DFT results

W-Pt-In compound WPt₉In₂ in P4/mmm, no. 123, Zn at the Pt position (site 1 of 4), doped with 5.56% zinc; r2SCAN-L; density of states within about 0.4 eV of the Fermi level 0.516 states/eV per atom
KTlS (potassium thallium sulfide) in P2₁/m, no. 11, (1 0 0) facet, d_slab = 16.7 Å; DFT-HSE06; ionization potential 3.7 eV
Ti₂Si₂MoC₅ in R3m, no. 160, Sb at the Si position (site 2 of 2), 1 of 8 replaced; r2SCAN+D3(BJ)-ATM; density of states within about 0.4 eV of the Fermi level 0.299 states/eV per atom
Ti-Mo-Al compound TiMoAl₂ in Imm2, no. 44, (0 1 0) facet, d_slab = 12.6 Å; HSE03; density of states within about 0.2 eV of the Fermi level 0.542 states/eV per atom
Y-Sc-Pd compound YScPd₂ in Fm3̄m, no. 225, neutral Y on the Sc site, supercell of 32 atoms; DFT-r2SCAN; density of states within about 0.4 eV of the Fermi level 0.623 states/eV per atom
yttrium disilicide (YSi₂) in P6/mmm, no. 191, Sb at the Y position, 1 of 8 replaced; MGGAC; density of states within about 0.4 eV of the Fermi level 0.516 states/eV per atom
V-Al compound VAl₁₂ in Im3̄, no. 204, (0 0 1) facet, d_slab = 3.8 Å; DFT-HSE06; theoretical band gap 0.0 eV
Ti3Nb in Amm2, (010) surface, 9.5 Å film; vdW-DF-cx; work function 2.8 eV